DFT results

At the r²SCAN+rVV10 level, tetragonal HfSiTe [No. 129] shows a density of 8.35 g/cm³, an energy above competing phases of -23 meV/atom, a cohesive energy of 5.48 eV/atom and a states at Fermi level of 0.21 per eV per atom. In the lab, it shows a density of 8.47 g/cm³ (calculated from lattice parameters).

At the DFT (r2SCAN) level, Ag2BeGeS4 [I-4] shows a density of 4.47 g/cm³, an energy above competing phases of -2 meV/atom and a cohesive energy of 3.69 eV/atom.

According to DFT (r2SCAN), Zr4FeN2 [Cmcm] has a density of 7.03 g/cm³, an energy above competing phases of 46 meV/atom, a cohesive energy of 6.45 eV/atom and a states at Fermi level of 0.42 per eV per atom.

According to r²SCAN+rVV10, La2GaTe [R-3m] has a density of 6.07 g/cm³, an energy above competing phases of 113 meV/atom, a cohesive energy of 4.67 eV/atom and a states at Fermi level of 0.60 per eV per atom.

According to r²SCAN+rVV10, LiCl [P63mc] has a density of 1.75 g/cm³, an energy above competing phases of 19 meV/atom and a cohesive energy of 3.57 eV/atom. Experiment gives LiCl (Fm-3m) a cohesive energy of 3.4 eV per atom. Experiment gives LiCl (cubic, Fm-3m) a density of 2.07 g/cm³ (298 K).

At the DFT (r2SCAN) level, NaZn4As3 [R-3m] shows a density of 5.23 g/cm³, an energy above competing phases of -16 meV/atom and a cohesive energy of 2.30 eV/atom.

According to DFT (r2SCAN), HfZr2N4 [I-42d] has a density of 8.99 g/cm³, an energy above competing phases of 72 meV/atom and a cohesive energy of 7.03 eV/atom.

At the DFT (r2SCAN) level, trigonal SrZrTeO$_6$ [No. 149] shows a density of 4.99 g/cm³, an energy above competing phases of 25 meV/atom and a cohesive energy of 5.51 eV/atom.

At the DFT (r2SCAN) level, PdGa26As27 [F-43m] shows a density of 5.33 g/cm³, an energy above competing phases of 32 meV/atom, a cohesive energy of 3.30 eV/atom and a states at Fermi level of 0.13 per eV per atom.

According to r²SCAN+rVV10, Sr3Ga2O6 [R-3] has a density of 4.69 g/cm³, an energy above competing phases of 56 meV/atom and a cohesive energy of 5.30 eV/atom.

According to r²SCAN+rVV10, monoclinic BiSnSe$_2$Br [No. 12] has a density of 6.27 g/cm³, an energy above competing phases of 41 meV/atom and a cohesive energy of 3.11 eV/atom.

At the r²SCAN+U level, NbV3O8 [Cm] shows a density of 4.25 g/cm³ and an energy above competing phases of 30 meV/atom.

At the DFT (r2SCAN) level, Er2FeSi2 [C2/m] shows a density of 7.93 g/cm³, an energy above competing phases of 2 meV/atom and a states at Fermi level of 0.36 per eV per atom.

According to r²SCAN+rVV10, BeRu15C64O64 [C2/m] has a density of 2.55 g/cm³, an energy above competing phases of 285 meV/atom and a cohesive energy of 6.08 eV/atom.

At the DFT (PBEsol) level, hexagonal Ti$_2$HgN [No. 194] shows a density of 9.31 g/cm³, an energy above competing phases of -56 meV/atom and a states at Fermi level of 0.50 per eV per atom.

At the DFT (r2SCAN) level, tetragonal Cr$_8$Ru [No. 139] shows a density of 7.34 g/cm³, an energy above competing phases of 49 meV/atom, a cohesive energy of 3.75 eV/atom and a states at Fermi level of 0.26 per eV per atom.

According to DFT (r2SCAN), Cu2In2TeS3 [C2] has a density of 5.19 g/cm³, an energy above competing phases of 29 meV/atom and a cohesive energy of 3.50 eV/atom.

According to DFT (r2SCAN), tetragonal Ba$_2$V$_5$O$_9$ [No. 123] (spin polarisation off) has a density of 6.21 g/cm³, a cohesive energy of 6.02 eV/atom and a states at Fermi level of 0.272 per eV per atom.

At the r²SCAN+rVV10 level, orthorhombic TiCu$_3$Ag [No. 62] (spin polarisation off) shows a density of 8.63 g/cm³, a cohesive energy of 4.08 eV/atom and a states at Fermi level of 0.445 per eV per atom.

At the DFT (r2SCAN) level, chalcopyrite Ga$_2$SbAs shows a density of 5.44 g/cm³, an energy above competing phases of 17 meV/atom and a cohesive energy of 3.10 eV/atom.

According to r²SCAN+rVV10, tetragonal Sr$_2$MgZr$_3$O$_9$ [No. 123] has a density of 4.89 g/cm³, an energy above competing phases of 289 meV/atom and a cohesive energy of 6.58 eV/atom.

At the DFT (r2SCAN) level, rhombohedral NiIrF$_6$ [No. 148] shows a density of 6.30 g/cm³, an energy above competing phases of -61 meV/atom and a cohesive energy of 4.03 eV/atom.

According to r²SCAN+rVV10, triclinic BaNpO$_4$(OH)·H$_2$O [No. 2] has a density of 5.58 g/cm³, an energy above competing phases of 36 meV/atom and a cohesive energy of 5.05 eV/atom.

At the DFT (r2SCAN) level, orthorhombic Mg$_{15}$Hf$_{48}$FeN$_{16}$ [No. 42] shows a density of 10.85 g/cm³, an energy above competing phases of 103 meV/atom, a cohesive energy of 5.90 eV/atom and a states at Fermi level of 0.52 per eV per atom.

According to DFT (r2SCAN), orthorhombic CaNb$_2$O$_4$ [No. 51] has a density of 5.51 g/cm³, an energy above competing phases of 57 meV/atom and a cohesive energy of 6.63 eV/atom.

According to r²SCAN+rVV10, triclinic VIn$_3$Al$_8$Sb$_{12}$ [No. 1] has a density of 4.70 g/cm³, an energy above competing phases of 59 meV/atom and a cohesive energy of 3.36 eV/atom.

At the r²SCAN+rVV10 level, monoclinic Zn$_3$Te$_2$Se [No. 9] shows a density of 5.62 g/cm³, an energy above competing phases of 13 meV/atom and a cohesive energy of 2.75 eV/atom.

According to DFT (r2SCAN), monoclinic CuCrP$_2$Se$_6$ [No. 5] has a density of 4.64 g/cm³, an energy above competing phases of -13 meV/atom and a cohesive energy of 3.27 eV/atom.

At the DFT (r2SCAN) level, cubic CuInAl$_4$S$_8$ [No. 216] shows a density of 3.49 g/cm³, an energy above competing phases of -2 meV/atom and a cohesive energy of 4.26 eV/atom.

According to DFT (r2SCAN), alpha-Ta2C [P-3m1] has a density of 15.01 g/cm³, a cohesive energy of 8.49 eV/atom and a states at Fermi level of 0.21 per eV per atom. In the lab, it shows a density of 15.05 g/cm³ (Mo2C type, x-ray). In the lab, Ta2C (hexagonal) shows a cohesive energy of 8.58 eV per atom (atomization energy from thermochemical data at 298 K).

According to r²SCAN+U, triclinic Ca$_8$La$_8$Mn$_7$Fe$_8$HfO$_{48}$ [No. 1] has a density of 5.80 g/cm³ and an energy above competing phases of 9 meV/atom.

At the DFT (r2SCAN) level, cubic Ta$_4$Fe$_2$N [No. 227] shows a density of 14.36 g/cm³, an energy above competing phases of -30 meV/atom, a cohesive energy of 7.09 eV/atom and a states at Fermi level of 0.42 per eV per atom.